According to DFT (r2SCAN), Ca2SSe in R3m, #160 has a ρ_calc of 3.177 g/cm3, a mean nearest-neighbour distance of 2.891 Å, a lattice parameter along the a axis of 4.047 Å, a lattice parameter c of 21.14 Å and a mean Ca-site bond distance (CN = 6) of 2.927 Å.
According to CHGNet 0.3.0 (machine-learned potential), Ta5NbC4 in P4/m has a cell volume per atom of 12 Å³ per atom.
According to DFT (PBEsol), AuCu2AsSe4 in I-42m, #121 has a calculated band-gap energy of 0.0 eV.
At the optPBE-vdW level, Rb2KP in Fm-3m, #225 shows a minimum optical phonon frequency ω_min at the Γ point (imaginary modes negative) of 68.22 cm⁻¹.
At the DFT-LDA level, TaPt in Cmcm (-3% biaxial strain in the (010) plane) shows an average DOS within approximately ±0.2 eV of the Fermi level of 0.925 states/eV per atom and a mean magnitude of the group velocity on the Fermi surface of 4.103 10⁵ m/s.
According to MACE-MPA-0 (machine-learned potential), PdCsH3 in P6_3/mmc, #194 has a minimum optical phonon frequency ω_min at the Γ point (imaginary modes negative) of 12.09 cm⁻¹.
At the r2SCAN0 level, Al3As2Bi in P3m1, #156 shows a calculated band-gap energy of 1.5 eV.
According to DFT-LDA, MoRu3 in P63/mmc has an average DOS within approximately ±0.2 eV of the Fermi level of 0.945 states/eV per atom.
At the hybrid DFT (HSE06) level, TaTi2Si6 in C222, #21 shows an average DOS within approximately ±0.2 eV of the Fermi level of 0.228 states/eV per atom.
According to DFT (PBEsol), RhGdH6 in R-3m, #166 has a Debye characteristic temperature from elastic data of 444.6 K.
At the DFT (PBEsol) level, PtRh2Zn in I4/mmm, #139 shows a minimum optical phonon frequency ω_min at the Γ point (imaginary modes negative) of 145.1 cm⁻¹, a ρab (phonon-limited, 300 K) of 44.42 uOhm cm, a c-axis electron-phonon resistivity at room temperature of 55.00 uOhm cm, a λ of 0.430 and an electron mean free path λ (300 K) of 4.450 nm.
At the r2SCAN+rVV10 level, WTiCdO6 in P312, #149 shows a cell volume per atom of 12 Å³ per atom.
At the hybrid DFT (HSE06) level, Ga6Sr in P4/mmm, #123 shows a cell volume per atom of 21 Å³ per atom.
According to DFT (r2SCAN), Ag4TeSe in P4mm, #99 has a cell volume per atom of 26 Å³ per atom.
At the HSE06+D3 level, NOClF4 in I4cm (at 3 GPa) shows a calculated band-gap energy of 3.9 eV.
At the DFT (PBEsol) level, D022 VNi3 in I4/mmm (+0.8% uniaxial strain along [001]) shows an average DOS within approximately ±0.2 eV of the Fermi level of 0.672 states/eV per atom, a mean magnitude of the group velocity on the Fermi surface of 2.724 10⁵ m/s, a strain energy of 0.523 meV per atom and a tension-positive uniaxial stress of 1.805 GPa.